Calculated properties

Calculations on Sn_Ti in Ti(0001) (site depth 2.2 Å) with RPBE on rescaled rev-vdW-DF2 geometries (remark: the same calculation in rev-vdW-DF2 missed its lab check on pure metals; magnetic, but relaxed without spin; reference state: magnetic, but relaxed without spin) yield an E_segr from a like site at 4.5 Å depth to this site (negative if exothermic) of 0.37 eV. Calculations on H occupying a single Si vacancy 0.6 Å below the δ-Ni2Si(100) surface with Ni termination (axes b < a < c, H sits at the side of the vacancy, whose formation is included) with BEEF-vdW on rescaled rev-vdW-DF2 geometries (remark: the same calculation in rev-vdW-DF2 missed its lab check on pure metals) yield an E_segr from a like site at 3.5 Å depth to this site (negative if exothermic) of 0.01 eV. Calculations on Ru substituting for W at the unstable stacking fault for 1/2[11-1] slip on (112) in W [Im-3m, no. 229] with RPBE on r2SCAN geometries (remark: not checked against measurements) yield a segregation energy at the site closest to the fault plane (negative = bound) of -0.918 eV. Calculations on Se solute atom at an Nb lattice site, coherent TB on (112), in Nb [Im-3m, no. 229] (after in-plane rigid-body translation from the ideal configuration) with r2SCAN (remark: not checked against measurements; the reference site may not be converged) yield a segregation energy at the site closest to the fault plane (negative = bound) of -0.183 eV and an E_seg at the most stable site near the fault, negative for binding of -0.246 eV. With HSE06 on r2SCAN geometries, we obtain for the Na interstitial at the (10-10) IDB* inversion domain boundary in InN [P63mc, no. 186] (defect charge of +1) (remark: not checked against measurements) a ΔE_seg, most favourable site in the fault, negative values favouring segregation of -0.650 eV. Calculations on a single Zr_Si substitution in the top atomic plane of the Si-terminated (011) surface of MnP-type RhSi (b < a < c setting) with r2SCAN+rVV10 on rescaled rev-vdW-DF2 geometries (remark: the same calculation in rev-vdW-DF2 missed its lab check on pure metals; reference state: a whole plane shifted sideways, so it may depend on the slab's size) yield an E_segr from a like site at 4.2 Å depth to this site (negative if exothermic) of -1.18 eV. With HSE06 on r2SCAN geometries, we obtain for Fe on B's site at the coherent twin boundary on (111) in BAs [F-43m] (a rotation twin, charge 0) (remark: not checked against measurements; this method finds another magnetic state) a segregation energy at the site closest to the fault plane (negative = bound) of -0.112 eV and a fault segregation energy on the r2SCAN ground-state site near the fault, not the most stable site in this method, negative means binding of -0.042 eV. With RPBE on rescaled rev-vdW-DF2 geometries, we obtain for Ir in place of one Si atom in the top plane of the Co/Si-terminated CoSi(100) surface (remark: the same calculation in rev-vdW-DF2 missed its lab check on pure metals) an E_segr from a like site at 4.4 Å depth to this site (negative if exothermic) of -0.57 eV. Calculations on Te substituting for Os at the I2 intrinsic stacking fault on (0001) in Os [P63/mmc, no. 194] with r2SCAN (remark: not checked against measurements; the reference site may not be converged) yield a segregation energy at the site closest to the fault plane (negative = bound) of -1.093 eV. With PBEsol on rescaled r2SCAN geometries (VASP), we obtain for Na substituting for Cd at the I2 intrinsic stacking fault on (0001) in CdSe [P63mc, no. 186] (defect charge of -1) (remark: not checked against measurements; uncertain by about 0.01 eV from the potential step across the fault) a dopant segregation energy at the site closest to the fault plane, taken from the side of the polar fault with the lower dopant energy, negative values meaning segregation is favored of 0.036 eV and a minimum segregation energy over sites near the planar fault, for the side of the polar fault on which the defect has the lower energy, negative if bound to the fault of 0.007 eV. With PBEsol on rescaled r2SCAN geometries (VASP), we obtain for C on P's site at the coherent twin boundary on (111) in BP [F-43m] (a rotation twin, charge -1) (remark: not checked against measurements; uncertain by about 0.005 eV from the potential step across the fault) a dopant segregation energy at the site closest to the fault plane, taken from the side of the polar fault with the lower dopant energy, negative values meaning segregation is favored of 0.070 eV and a minimum segregation energy over sites near the planar fault, for the side of the polar fault on which the defect has the lower energy, negative if bound to the fault of 0.007 eV. With BEEF-vdW on rescaled rev-vdW-DF2 geometries, we obtain for Br in place of one Ti atom 2.8 Å below the Si/Ti-terminated C54-TiSi2(131) surface (axes a < b < c, Br relaxes off the site) (remark: the same calculation in rev-vdW-DF2 missed its lab check on pure metals; a host atom moved far off its site; metastable, as a structure with a displaced host atom lies over 1 eV lower; reference state: a host atom moved far off its site; reference state: metastable, as a structure with a displaced host atom lies lower) an E_segr from a like site at 4.6 Å depth to this site (negative if exothermic) of -0.19 eV.